r2SCAN predicts that Ti6Al2CO [P4/mbm] has an atomic volume of 14.1 Å^3/atom.
r2SCAN+D4 gives NH2Cl3 [P21/m] an atomic volume of 15.9 Å^3/atom.